Calculated properties

crystal & case & functional & remark & result \\
\hline
an extra O atom in amorphous W64B20N16 & in one cell, at the most stable site, with nearby atoms W 1.99, W 2.19, W 2.21, W 2.27 Å away & r2SCAN & a most stable site has a host atom moved to another place, and a lower one may have been missed; a learned potential made the glass & O vibrational frequency (frozen host, lowest of three modes) 348 cm⁻¹; second-highest of the three vibrational frequencies of O in the frozen host 352 cm⁻¹; highest of the three O vibrational frequencies with host atoms fixed 570 cm⁻¹ \\
transition state for O penetration into the Al-terminated RuAl(100) surface & θ_O = 9.8 nm⁻² (7 atoms/cell), least-bound adatom between its lowest on-surface minimum and its lowest subsurface minimum at depth ≤ 2.15 Å, rest of the adlayer still adsorbed & rev-vdW-DF2 & the layer reconstructs the surface, and other reconstructions may be lower; a whole plane shifted sideways, so it may depend on the slab's size; rough, as the saddle is mainly a motion of other atoms; the saddle leads to a state with another adatom moved & frequency ν of the softer of the two O vibrations perpendicular to the diffusion path, host held fixed 466 cm⁻¹; O vibrational frequency (higher of two transverse modes, frozen lattice) 579 cm⁻¹ \\
O adatom on the Al-terminated NiAl(100) surface & oxygen coverage of 1.5 nm⁻², most stable position & rev-vdW-DF2 & - & O vibrational frequency (lowest of three modes, frozen lattice) 115 cm⁻¹; O vibrational frequency (second highest of three modes, frozen lattice) 533 cm⁻¹; highest of the three vibrational frequencies of O (host atoms fixed) 542 cm⁻¹ \\